## orthorhombic C4H6BF4LiO2 (P212121, no. 19)
r²SCAN+rVV10 shifted to the HSE06 gap results
index of refraction along a at a wavelength of 589 nm: 1.45
RI at 589 nm (along b): 1.52
refractive index at 589 nm for light polarized along c: 1.43

## monoclinic CuF2O (C2/m, no. 12)
r²SCAN+rVV10 shifted to the HSE06 gap results
n (λ = 589 nm, E at 45° to a): 1.44
refractive index at 589 nm for light polarized at 27° to b: 1.61
RI at 589 nm (38° from the c axis): 1.62